Calculated properties

ωB97M-V//PBE0-D3(BJ) gives the gas-phase reaction Mn(EtCp)2 + NH3 → Mn(EtCp)(NH2) + EtCpH (remark: not checked against measurements; the functionals disagree widely; a ground state's spin is unsure) a reaction enthalpy at 298 K of 85.6 kJ mol⁻¹, a G(products) − G(reactants) at 298 K and 1 bar of 54 kJ mol⁻¹, a G(products) − G(reactants) at 500 K and 1 bar of 34 kJ mol⁻¹ and a G(products) − G(reactants) at 700 K and 1 bar of 15 kJ mol⁻¹.